Calculated properties

We ran r²SCAN on intermetallic Y7Pd2Au (Cmc21) and found that its density is 6.22 g/cm³, its energy above competing phases is 20 meV/atom, its cohesive energy is 4.62 eV/atom and its states at Fermi level is 0.94 per eV per atom.

We ran r²SCAN on the vanadium molybdenum rhenium nitride V3Mo2Re4N8 (Pmn21) and found that its density is 11.40 g/cm³, its cohesive energy is 6.14 eV/atom and its states at Fermi level is 0.19 per eV per atom.

When L21 Ni2ZrAl is calculated with r²SCAN, the density is 6.95 g/cm³, the energy above competing phases is 31 meV/atom, the cohesive energy is 5.25 eV/atom and the states at Fermi level is 0.78 per eV per atom.

When the magnesium indium oxide Mg10In2O13 (P-1) is calculated with r²SCAN, the density is 4.44 g/cm³, the energy above competing phases is 56 meV/atom and the cohesive energy is 5.05 eV/atom.

When Na2Cd15Si8O32 (P-1) is calculated with r²SCAN, the density is 5.46 g/cm³, the energy above competing phases is 28 meV/atom and the cohesive energy is 4.64 eV/atom.

When the scandium indium nitride Sc3In2N2 (R-3m) is calculated with r²SCAN, the density is 5.68 g/cm³, the energy above competing phases is 81 meV/atom, the cohesive energy is 5.14 eV/atom and the states at Fermi level is 0.52 per eV per atom.

When intermetallic Y2MgAl (Fm-3m) is calculated with r²SCAN, the density is 3.80 g/cm³, the energy above competing phases is -16 meV/atom, the cohesive energy is 3.70 eV/atom and the states at Fermi level is 0.55 per eV per atom.

We ran r²SCAN on Gd4NiSi3O13 (P63) and found that its density is 6.47 g/cm³, its energy above competing phases is 28 meV/atom and its cohesive energy is 6.66 eV/atom.